First-principles data

* AlSb, tungsten replacing aluminum: HSE06 shortest W–Sb separation, defect charge +1 2.67 angstrom, W off-site displacement, q = +1 0.08 angstrom, shortest W–Sb separation, defect charge 0 2.69 angstrom, W off-site displacement, q = 0 0.07 angstrom, shortest W–Sb separation, defect charge -1 2.69 angstrom, W off-site displacement, q = -1 0.03 angstrom